tungsten molybdenum selenide WMoSe4, 2D sheet, uniaxial strain εyy = +1.5%, y in-plane and ⊥ shortest lattice vector | WC | ionization energy 5.3 eV
Sn3Se4S2, 2D sheet, uniaxial strain εyy = -1%, y in-plane and ⊥ shortest lattice vector | HSE06@PBE | ionization energy 6.7 eV
BO2N, sheet, -0.5% uniaxial strain in its plane, at right angles to a shortest lattice vector | LDA (remark: doubtful) | ionization energy 7.8 eV
BiSc5Se2Te7, 2D sheet | HSE06 (remark: doubtful) | ionization energy 6.1 eV
Ti3SeS5, 2D sheet, keeping the Hf3SeS5 lattice | PBEsol (remark: doubtful) | ionization energy 6.1 eV
lead bismuth selenide PbBi2Se4, 2D sheet | revPBE+D3 | ionization energy 5.9 eV
GeSb2STe3, 2D sheet, uniaxial strain εyy = -1.5%, y in-plane and ⊥ shortest lattice vector | PBE (remark: doubtful) | ionization energy 4.9 eV
TiSSe, 2D sheet, keeping the SnSSe lattice | PBE | ionization energy 6.1 eV
plumbous oxide (PbO), 2D sheet | HSE03 | ionization energy 5.1 eV
diyttrium triselenide (Y2Se3), 2D sheet, keeping the Bi2Se3 lattice | PBE | ionization energy 6.6 eV
diarsenic tritelluride (As2Te3), 2D sheet | PBEsol+D3(BJ) | ionization energy 4.8 eV
gallium monoselenide (GaSe), 2D sheet, keeping the GaTe lattice | PBE | ionization energy 5.7 eV
Hf2ZrTiN4Br4, sheet, +2.25% biaxial strain in its plane | PBE (remark: doubtful) | ionization energy 6.5 eV
Sn3Se5S, 2D sheet, both in-plane lattice constants changed by +3% | HSE06@PBE (remark: doubtful: the k-points may have missed a band edge, or a crossing of bands) | ionization energy 6.8 eV
Sn3GeS8, 2D sheet | r2SCAN | ionization energy 7.0 eV
Ga2SeS, 2D sheet, both in-plane lattice constants changed by +1% | revPBE (remark: doubtful) | ionization energy 6.2 eV